Calculated properties

| Compound | Space group | Case | Theory | Remark | Result |
|---|---|---|---|---|---|
| MoNiB<sub>2</sub> | P2<sub>1</sub>/m, #11 | (010)-oriented surface, 9.1-Å-thick slab | HSE06 | - | computed band gap 0.00 eV |
| ZrCoZn<sub>4</sub> | Pmma, #51 | neutral Zn monovacancy (next to 2 Co), supercell of 24 atoms | HSE06 | - | density of electronic states g(E) within roughly 0.4 eV on either side of the Fermi level 0.405 states/eV per atom |
| CoNi<sub>2</sub> | Immm, #71 | (001)-oriented surface, 3.7-Å-thick slab | PBEsol+DMFT | - | largest long-lived d-shell local moment in the paramagnetic state 1.282 μB; highest instantaneous on-site magnetic moment of the d electrons 1.737 μB; mass enhancement factor 3.631 |
| ordered CrTeBr<sub>0.5</sub>I<sub>0.5</sub> | Pmm2, #25 | sheet, 2 layers thick | rVV10 | doubtful | work function 5.69 eV |
| NbAg<sub>2</sub> | P6/mmm, #191 | - | r2SCAN+D3(BJ)+SOC | - | density of electronic states g(E) within roughly 0.4 eV on either side of the Fermi level 0.359 states/eV per atom |
| Al2MoO6 | P42/mnm | (100) surface, 9.0 Å film | MS1 | doubtful: it includes the strain energy of another functional's geometry | surface energy σ 1.08 J/m^2 |
| VPtPd<sub>6</sub> | P4/mmm, #123 | - | PBEsol | - | cell volume per atom 14.3 Å^3/atom |
| Sr<sub>3</sub>Pt | P312, #149 | substitutional Au impurity at the Pt site, 1 in every 6 substituted | HSE06 | - | density of electronic states g(E) within roughly 0.4 eV on either side of the Fermi level 0.563 states/eV per atom |
| TlSnGaF<sub>6</sub> | P3, #143 | substitutional Sb impurity at the Sn site, 1 in every 6 substituted | r²SCAN | - | cell spin magnetic moment 1 μB; highest spin moment of any atom 0.235 μB |
| Nb<sub>2</sub>MnFe<sub>2</sub>Al | Cmcm, #63 | - | optB88-vdW | - | computed band gap 0.00 eV |
| GeGaSbSe | P3m1 | sheet, 2 layers | HSE12 | doubtful | E<sub>vac</sub> − E<sub>CBM</sub> 4.02 eV |
| Nb<sub>2</sub>Ni<sub>3</sub>Al | P6<sub>3</sub>/mmc, #194 | - | optB88-vdW | - | density of electronic states g(E) within roughly 0.4 eV on either side of the Fermi level 1.295 states/eV per atom |
| Pb<sub>6</sub>SnS<sub>7</sub> | Immm, #71 | neutral antisite Sn on the Pb sublattice (site 3 of 3), pure-element reservoirs, 28-atom supercell | HSE06 | doubtful: it includes the strain energy of another functional's geometry | defect formation energy 0.47 eV |
| Cu2CdSiS2Se2 | Fmm2 | (110) surface, 8.3 Å film | HISS | - | E<sub>vac</sub> − E<sub>CBM</sub> 5.06 eV |
| AuAsO<sub>3</sub> | C2/m, #12 | (100)-oriented surface, 7.3-Å-thick slab | HISS+SOC | - | E<sub>vac</sub> − E<sub>CBM</sub> 5.03 eV |
| Zr<sub>4</sub>PdAg | P4/mmm, #123 | neutral antisite Pd on the Ag sublattice, supercell of 24 atoms | r²SCAN | doubtful: the result may have an error that comes from the set-up or the analysis | average outward breathing displacement of the defect's nearest neighbours -0.025 Å |
| BaSrTiSe<sub>4</sub> | P2<sub>1</sub>/m, #11 | substitutional Nb impurity at the Ti site, 1 in every 4 substituted | r2SCAN+D3(BJ) | - | substitution energy 1.99 eV |
| Ta<sub>5</sub>Ni | Cmmm, #65 | - | PET-OMat-S (machine-learned potential) | - | heat of formation -0.01 eV/atom |
| YZnGa2 | P4/mmm | neutral Zn-on-Y antisite, 32-atom cell | PBEsol | - | density of electronic states g(E) within roughly 0.4 eV on either side of the Fermi level 0.392 states/eV per atom |
| Ru<sub>3</sub>IrCu<sub>2</sub>Al<sub>6</sub> | P4/mmm, #123 | - | SG4 | - | density of electronic states g(E) within roughly 0.4 eV on either side of the Fermi level 0.484 states/eV per atom |
| BaGaSnSb<sub>3</sub> | P2<sub>1</sub>/m, #11 | (010)-oriented surface, 6.7-Å-thick slab | r²SCAN | - | work function 4.12 eV |
| pyrochlore-type indium disilicate | - | substitutional Pt impurity at the In site, 1 in every 8 substituted | HSE06 | - | a-axis lattice constant 9.414 Å; average distance from the dopant site to its 2 nearest neighbors 1.973 Å; per-atom volume change ΔV/V<sub>0</sub> 0.022 % |
| V<sub>3</sub>Mo | Cmcm, #63 | (010)-oriented surface, 16.8-Å-thick slab | r2SCAN+SOC | - | work function 4.73 eV |
| ordered BiSbS<sub>1.5</sub>Te<sub>1.5</sub> | - | sheet | PBEsol | - | E<sub>vac</sub> − E<sub>CBM</sub> 4.95 eV |